Calculated properties

| Crystal | Symmetry | Case | Functional | Remark | Result |
|---|---|---|---|---|---|
| CF-type monocalcium aluminate | - | migration of the O vacancy, ion charge: -2, path: the easiest | r2SCAN on a learned potential's paths | - | Em 0.92 eV |
| Ba₂HfSe₂S₂ | I4/mmm | Se on the S site, in the growth that favours it most | r2SCAN+rVV10 with HSE06 band edges | further charges may be stable | midgap formation energy 0.30 eV |
| (0001)-oriented Sc₆MoO₁₂ surface | R-3 | outermost layer 3 O, subsurface 3 O and 3 Sc, from the bulk band edges | HSE06 | - | EA 3.91 eV |
| yttrium monochloride | R-3m | - | r2SCAN+rVV10 | - | energy cost of exfoliation per unit area (ΔE_exf) 13.7 meV/Å^2; exfoliation energy per atom 41 meV per atom; Fermi-level DOS of the isolated layer 0.61 per eV per atom; monolayer work function 3.93 eV; net magnetic moment of the monolayer 0.86 μB per formula unit |
| LaSiP₃ | P2₁/c | self-trapped hole polaron | r²SCAN | no self-trapped carrier was found | E_trap 0.00 eV |
| SrP₃ | C2/m | P-site O, site 8j at 0.15 0.25 0.99 | HSE06 | - | ε(+/0) − Ev 0.13 eV; Ec − ε(+/0) 0.83 eV; ε(0/-) − Ev 0.31 eV; Ec − ε(0/-) 0.65 eV |
| Cu2ZnO4 | Fd-3m | - | r²SCAN | - | shortest Zn–O distance 1.95 Å; shortest Cu–O distance 1.98 Å |
| bismuth tungstate | Aea2 | neutral O monovacancy, site 8b at 0.23 0.25 0.71, O-rich | r²SCAN | - | formation enthalpy 3.85 eV |
| MgCdTe2 | R3m | Mg vacancy, in the growth that favours it most | r2SCAN+rVV10 with HSE06 band edges | - | midgap formation energy 1.38 eV |
| Pd3Si0.75P0.25 | Pnma | random alloy | r²SCAN | - | ΔH_mix -0.9 meV per atom; Ω (regular solution model) -0.020 eV per shared site; mass per unit volume 9.93 g/cc; relative volume of mixing ΔV_mix/V_Vegard 0.1 % |
| ordered Mg₀.₇₅Cd₀.₂₅Te | P-43m | Te self-interstitial | r2SCAN+rVV10 with HSE06 band edges | - | ε(2+/0) − Ev 0.57 eV; Ec − ε(2+/0) 2.19 eV; ε(0/2-) − Ev 2.53 eV; Ec − ε(0/2-) 0.22 eV |
| C12H8MnN4S2 | C2/c | (001) surface, ending in S over C and H | r2SCAN+rVV10 | - | perpendicular relaxation of the outermost sulfur atoms away from the slab's central plane -0.36 Å |
| CaMg3SiN4 | I41/a | Li on Mg's site, site 16f at 0.02 0.09 0.06 | r2SCAN with HSE06 band edges | further charges may be stable | ε(0/-) − Ev 0.82 eV; Ec − ε(0/-) 2.88 eV |
| (001)-oriented AgCd₂AlS₄ surface | I-42m | outermost layer half a plane of Cd, subsurface 2 S, from the bulk band edges | r²SCAN | - | VBM depth below vacuum 5.75 eV |
| Ti4InN | Cmcm | (010) surface, ending in 2 Ti over TiInN | r²SCAN | - | surface energy per unit area 2.02 J m⁻² |
| gallium arsenide | - | pair made of Ga on the As site and As-site O | r²SCAN | at or just beyond a band edge in HSE06 | ε(2+/+) − Ev -0.23 eV |
| SrP₂ | P2₁/c | H in an interstitial position, in the growth that favours it most | r2SCAN with HSE06 band edges | - | formation energy in the +1 charge state with the Fermi level at the valence band maximum 0.66 eV; formation energy in the 0 charge state with the Fermi level at the valence band maximum 1.83 eV; formation energy in the -1 charge state with the Fermi level at the valence band maximum 2.49 eV |
| ordered Mg₀.₇₅Hg₀.₂₅Te | P-43m | Te-site F, in the growth that favours it most | r2SCAN+rVV10 with HSE06 band edges | - | formation energy in the +1 charge state with the Fermi level at the valence band maximum 0.62 eV; formation energy in the 0 charge state with the Fermi level at the valence band maximum 2.41 eV; formation energy in the -1 charge state with the Fermi level at the valence band maximum 3.18 eV |
| ordered Cd₀.₅Zn₀.₅Se | P3m1 | Zn-site Li, in the growth that favours it most | r2SCAN+rVV10 with HSE06 band edges | - | midgap formation energy -0.03 eV |
| Sr3O2(AsO4) | Cmc21 | (010) surface, ending in 2 O over O, As and 3 Sr, from the bulk band edges | r²SCAN | - | VBM depth below vacuum 6.55 eV |
| CuAl2AsSe2 | I-4m2 | (116) surface, ending in CuAl2AsSe2 over CuAl2AsSe2 | r²SCAN | - | offset of the empty surface band minimum below the bulk CBM 0.17 eV; isotropic surface stress f (tensile positive) 0.5 N/m |
| CdBeS₂ | Pna2₁ | S monovacancy, site 4a at 0.11 0.15 0.59 | r2SCAN with HSE06 band edges | further charges may be stable | luminescence band width at 300 K for capture of an electron by the defect with charge +2 0.59 eV |
| (001)-oriented CaAuGa₆ surface | P4/mmm | outermost layer half a plane of Au, subsurface 2 Ga | r²SCAN | - | surface energy per unit area 1.03 J m⁻² |
| LaCuSb2 | P4/nmm | (001) surface, ending in 2 Sb over La | r2SCAN+rVV10 | - | work function Φ 5.40 eV |
| disilicon dinitride oxide | Cmc2₁ | pair made of O-site F and a Si monovacancy | r²SCAN | the host may rearrange around F_O–v_Si(0); v_Si can rearrange into a lower defect | association energy for F_O• + V_Si′ ⇌ (F_O–V_Si)× (positive if bound) 3.67 eV |
| (001)-oriented Ba₄WN₄Cl₂ surface | P2₁/m | outermost layer Ba, subsurface Cl | r2SCAN+rVV10 | - | isotropic surface stress f (tensile positive) 0.3 N/m |
| (100)-oriented melilite-type Ba₂CoGe₂O₇ surface | - | outermost layer O, subsurface Ba, from the bulk band edges | r2SCAN+U | - | EA 2.72 eV |
| leiteite zinc metaarsenite | - | Zn-site Li | r2SCAN+rVV10 with HSE06 band edges | further charges may be stable | N_unpaired (q = 0) 1; N_unpaired (q = -1) 0.00 |
| rutile germanium dioxide | P4₂/mnm | pair made of O-site F and a Ge monovacancy | PBE0 | F_O–v_Ge can rearrange into a lower defect | ε(2-/3-) − Ev 2.18 eV |
| cubic copper nitride | - | N-site Si, in equilibrium with the phases into which the crystal would decompose | r2SCAN with HSE06 band edges | - | midgap formation energy 3.90 eV |
| (11-1)-oriented Ba₃Al₂Se₆ surface | C2/c | outermost layer Se, subsurface Ba, from the bulk band edges | r2SCAN+rVV10 | - | EA 2.11 eV |
| monoclinic hafnium oxide | - | pair made of O-site N and Li in an interstitial position | r²SCAN | N_O–Li_i(+6) may not be converged; N_O(+5) may not be converged | association energy for N_O••••• + Liᵢ• ⇌ (N_O–Liᵢ)•••••• (positive if bound) -0.31 eV |